Simulation summary

| crystal | symmetry | method | compression modulus [GPa] |
|---|---|---|---|
| tetragonal BeCdO2 | No. 122 | DFT-HSE06 | 153 |
| tetragonal BeHgSiSe4 | No. 82 | DFT-PBEsol | 45 |